{"formula": "clean W(110) surface versus an a-SiO2 surface with 4.1 OH groups per nm²", "case": "initial uptake of HfCl4 after the inhibitor methanesulfonic acid (100 Pa; a layer with a one-molecule gap in each cell wherever it stays), precursor partial pressure 10 Pa", "xc": "transition-state theory on r²SCAN+rVV10 (no better than guessing on published processes)", "remark": "this method missed its lab check on sticking probabilities; first steps on ideal surfaces, not a film's selectivity; one patch of a glass that a learned potential made; the limits are for a further step that takes 1 s or no time; the slab has a lower form; this approach missed its lab check on selectivity; uptake on SiO2 may be too low; uptake on W(110) is rough", "lower bound on the uptake rate on W(110) relative to that on SiO2 at 150 °C, as log10": -1.6, "lower bound on the uptake rate on W(110) relative to that on SiO2 at 250 °C, as log10": -3.9, "log10(uptake rate on W(110) / uptake rate on SiO2) at 150 °C, upper limit": 0.6, "log10(uptake rate on W(110) / uptake rate on SiO2) at 250 °C, upper limit": 1.3}